Crystal & System & Theory & Remark & Bond cleavage energy at 0 K [eV] \\
\hline
the gas-phase dissociation AsS2 → AsS + S & - & ωB97M-V//ωB97X-D3(BJ) & not checked against measurements & 2.51 \\
the gas-phase dissociation MgMeCl → MgMe + Cl & - & CCSD(T)//ωB97X-D3(BJ) & not checked against measurements & 4.92 \\
the gas-phase dissociation GaCl2(OMe) → GaCl2 + OCH3 & - & PBE0-D3(BJ)//ωB97X-D3(BJ) & not checked against measurements & 3.41 \\
gas-phase dissociation In(C5Me5) → In + C5Me5 & - & r2SCAN-D4//ωB97X-D3(BJ) & not checked against measurements & 2.73 \\
gas-phase dissociation nBuSH → CH2CH2SH + C2H5 & parent molecule: 1-butanethiol & r2SCAN-D4//ωB97X-D3(BJ) & not checked against measurements & 3.26 \\
splitting of a free InH2(AsH3) molecule into neutral InH(AsH3) and H fragments & - & r2SCAN-D4//ωB97X-D3(BJ) & not checked against measurements & 1.66 \\
the gas-phase dissociation CoMe(CO)4 → CoMe(CO)3 + CO & - & PBE0-D3(BJ)//ωB97X-D3(BJ) & not checked against measurements; a ground state's spin is unsure & 1.25 \\
gas-phase dissociation SnH3(iPr) → SnH2(iPr) + H & - & ωB97M-V//ωB97X-D3(BJ) & not checked against measurements & 3.21 \\
splitting of a free IrOBr4 molecule into neutral IrOBr3 and Br fragments & - & PBE0-D3(BJ)//ωB97X-D3(BJ) & not checked against measurements & 1.05 \\
splitting of a free HfI3 molecule into neutral HfI2 and I fragments & - & ωB97M-V//ωB97X-D3(BJ) & not checked against measurements; includes a large, rough spin-orbit shift; spin-contaminated & 3.47 \\
gas-phase dissociation MgCpBr → MgBr + Cp & - & CCSD(T)//ωB97X-D3(BJ) & not checked against measurements & 3.66 \\
gas-phase dissociation W(NtBu)(NMe2)2 → W(NtBu)(NMe2) + NMe2 & - & B2GP-PLYP-D3(BJ)//ωB97X-D3(BJ) & not checked against measurements; a ground state's spin is unsure & 4.39 \\
splitting of a free RuH(PF3) molecule into neutral Ru(PF3) and H fragments & - & CCSD(T)//ωB97X-D3(BJ) & not checked against measurements & 2.92 \\
gas-phase dissociation Ru(PhEt)(cod) → Ru(PhEt) + cod & PhEt: ethylbenzene, cod: 1,5-cyclooctadiene & B2GP-PLYP-D3(BJ)//ωB97X-D3(BJ) & not checked against measurements & 4.25 \\
splitting of a free TiFCl3 molecule into neutral TiFCl2 and Cl fragments & - & B2GP-PLYP-D3(BJ)//ωB97X-D3(BJ) & not checked against measurements & 3.98 \\
AlCl + SH dissociation channel of the isolated AlCl(SH) molecule & - & ωB97M-V//ωB97X-D3(BJ) & not checked against measurements & 1.84 \\
gas-phase dissociation AlMe3(SMe2) → AlMe3 + Me2S & - & PBE0-D3(BJ)//ωB97X-D3(BJ) & not checked against measurements & 0.77 \\
the gas-phase dissociation TaCl5(OH2) → TaCl4(OH2) + Cl & - & r2SCAN-D4//ωB97X-D3(BJ) & not checked against measurements & 3.87 \\
gas-phase dissociation Nb(NEt2) → Nb + NEt2 & - & r2SCAN-D4//ωB97X-D3(BJ) & not checked against measurements & 3.29 \\
ZnH + SH dissociation channel of the isolated ZnH(SH) molecule & - & ωB97M-V//ωB97X-D3(BJ) & not checked against measurements & 3.68 \\
SnH2 + OH dissociation channel of the isolated SnH2(OH) molecule & - & B2GP-PLYP-D3(BJ)//ωB97X-D3(BJ) & not checked against measurements & 2.71 \\
gas-phase dissociation GaH3(py) → GaH2(py) + H & py: pyridine & PBE0-D3(BJ)//ωB97X-D3(BJ) & not checked against measurements & 3.21 \\
the gas-phase dissociation SnCl2(SMe2) → SnCl2 + Me2S & - & PBE0-D3(BJ)//ωB97X-D3(BJ) & not checked against measurements & 0.92 \\
gas-phase dissociation c-C4H2F6 → C4HF6 (SMILES FC1(F)[CH]C(F)(F)C1(F)F) + H & parent molecule: 1,1,2,2,3,3-hexafluorocyclobutane & PBE0-D3(BJ)//ωB97X-D3(BJ) & not checked against measurements & 4.26 \\
the gas-phase dissociation AsH(OMe) → AsH + OCH3 & - & PBE0-D3(BJ)//ωB97X-D3(BJ) & not checked against measurements & 2.67 \\
splitting of a free InH3(AsH3) molecule into neutral InH2(AsH3) and H fragments & - & B2GP-PLYP-D3(BJ)//ωB97X-D3(BJ) & not checked against measurements & 3.02 \\
gas-phase dissociation Zr(SiH3)(OMe)3 → Zr(SiH3)(OMe)2 + OCH3 & - & B2GP-PLYP-D3(BJ)//ωB97X-D3(BJ) & not checked against measurements & 5.25 \\
gas-phase dissociation In(OiPr) → In + OiPr & - & ωB97M-V//ωB97X-D3(BJ) & not checked against measurements & 3.44 \\
gas-phase dissociation ZnMe(SH) → Zn(SH) + CH3 & - & CCSD(T)//ωB97X-D3(BJ) & not checked against measurements & 3.22 \\
gas-phase dissociation InCl2(NEt2) → InCl(NEt2) + Cl & - & PBE0-D3(BJ)//ωB97X-D3(BJ) & not checked against measurements & 3.58 \\
RuCl2(CO)3 + CO dissociation channel of the isolated RuCl2(CO)4 molecule & - & PBE0-D3(BJ)//ωB97X-D3(BJ) & not checked against measurements & 1.20 \\
Ga(NH2)2 + NH2 dissociation channel of the isolated Ga(NH2)3 molecule & - & PBE0-D3(BJ)//ωB97X-D3(BJ) & not checked against measurements & 3.68 \\